Crystal; Symmetry; Theory; Optical reflectivity R at 450 nm [%]; Optical reflectivity R at 550 nm [%]; Optical reflectivity R at 633 nm [%]; Optical reflectivity R at 650 nm [%]
rhombohedral Y3In4; R-3; r2SCAN; 55; 57; 58; 58
trigonal Ti4Ga2CO; P-3m1; r2SCAN; 46; 53; 57; 57